Calculated properties

Within TASK on r2SCAN geometries, Cd-doped GaSb (F-43m, 6.25% of Ga sites substituted, 1.1×10²¹ cm⁻³) (neutral dopants in a periodic supercell, lattice constants fixed at the undoped r2SCAN+rVV10 values, without SOC) (remark: not checked against measurements) is found to have an rms hole–impurity matrix element times supercell volume at momentum transfer 0.73 Å⁻¹, 0.32 eV from the band edge of 110 eV Å³.
Within TASK on r2SCAN geometries, SiC (polytype 4H, P63mc) with 7.6×10²⁰ cm⁻³ of Mg impurities at 1.56% occupancy of the C sublattice (neutral dopants in a periodic cell, on a hexagonal site adjacent to 4 Si, pure-host r2SCAN lattice, site symmetry m, spin-orbit coupling excluded) (remark: not checked against measurements; another form is close in energy, and other methods may prefer it) is found to have an rms hole–impurity matrix element times supercell volume at momentum transfer 0.59 Å⁻¹, 0.14 eV from the band edge of 99 eV Å³.